DFT results

With PBEsol at r²SCAN's lattice, we obtain for a defect pair of a vacant O site and a Si-on-Hf substitution (VO–SiHf) in monoclinic HfO₂ (space group P2₁/c, No. 14) (charge 0, at a 3-fold site of O, C1 symmetry) a mean Si–O distance (defect Si to 2 O neighbours) of 1.734 Å.
With PBEsol at r²SCAN's lattice, we obtain for a defect pair of a vacant Ga site and a Si-on-Ga substitution (VGa–SiGa) in monoclinic InGaZnO₄ (space group P2/m, No. 10) (Ga and Zn ordered in rows, charge -2, C1 symmetry) a mean Si–O distance (defect Si to 2 O neighbours) of 1.642 Å.